Simulation summary

TiS (P4/nmm) by CHGNet 0.3.0 (machine-learned potential) (remark: doubtful: it relaxed to a cell whose proportions differ from the given one's by over 8%) => elastic stiffness coefficient c44 5.51 GPa, VRH Poisson's ratio 0.320, polycrystalline longitudinal sound velocity 4.349 km/s, polycrystalline shear wave velocity 2.236 km/s, Debye temperature from elastic constants 286.5 K
TiZr2NbN4 (P4/mmm) by PET-OMat-S (machine-learned potential) => elastic stiffness coefficient c44 94.87 GPa, VRH Poisson's ratio 0.287, polycrystalline longitudinal sound velocity 7.809 km/s, polycrystalline shear wave velocity 4.266 km/s, Debye temperature from elastic constants 631.2 K
CuKP (P63/mmc) by PET-OMAD-S (machine-learned potential) => elastic stiffness coefficient c44 15.87 GPa, VRH Poisson's ratio 0.325, polycrystalline longitudinal sound velocity 4.550 km/s, polycrystalline shear wave velocity 2.317 km/s, Debye temperature from elastic constants 275.7 K
ZnGeN2 (R-3m) by PET-MAD-S 1.6+D3(BJ) (machine-learned potential) => elastic stiffness coefficient c44 68.25 GPa, VRH Poisson's ratio 0.288, polycrystalline longitudinal sound velocity 7.129 km/s, polycrystalline shear wave velocity 3.888 km/s, Debye temperature from elastic constants 612.4 K